First-principles data

Task: estimate the r²SCAN+rVV10 result for CGe3Pb2Si2 (space group #35) (remark: doubtful: it includes the strain energy of another functional's geometry).
Answer: formation energy 0.5 eV per atom

Q: What does PBEsol give for Sc3Co2Zn (space group P4/mmm)?
A: The formation energy is -0.4 eV per atom.

Task: estimate the r²SCAN+SOC result for PbTh (space group #123).
Answer: formation energy -0.4 eV per atom

Task: estimate the r²SCAN result for CaNiO2 (space group #123).
Answer: formation energy -2.1 eV per atom